Calculated properties

Formula & Space group & System & Theory & Remark & Result \\
\hline
Rh_i in amorphous Si$_4$O$_5$N$_2$ & - & q = +3, midgap Fermi level, mean over the most stable site in each supercell & PBEsol on r²SCAN geometries & not checked against measurements; a learned potential made the glass; an electronic state is unsure & solution energy referenced to bulk Rh 8.72 eV; incorporation energy relative to an isolated Rh atom 2.05 eV \\
non-crystalline Al$_3$O$_3$N & - & one Kr atom, min.-energy site, 1 cell, d(center–nearest atom) = 2.48 Å in pristine glass, min. contact d(Kr···O) = 2.75 Å & PBE0-D3(BJ) on r²SCAN+rVV10 geometries & not checked against measurements; a learned potential made the glass & incorporation energy relative to the isolated gas species (negative if bound) 1.47 eV \\
orthorhombic titanium disilicide & Fddd & antimony replacing titanium, chemical-potential range limited by precipitation of the pure elements or by vacancies forming spontaneously, without other compounds as competing phases & optB86b-vdW on r²SCAN geometries & not checked against measurements & dissolution energy of Sb from bulk Sb (Ti-rich) 5.19 eV; dissolution energy of Sb from bulk Sb (Si-rich) 3.54 eV \\
B_i in amorphous Ta$_{75}$Si$_{25}$ & - & relaxed from the largest voids, site-averaged & PBEsol on r²SCAN geometries & not checked against measurements; a learned potential made the glass & solution energy referenced to bulk B -0.74 eV \\
Co_i in amorphous Si$_4$O$_5$N$_2$ & - & q = +2, midgap Fermi level, mean over the most stable site in each supercell & DD-PBE0 on r²SCAN geometries & not checked against measurements; a learned potential made the glass & incorporation energy relative to an isolated Co atom -1.14 eV \\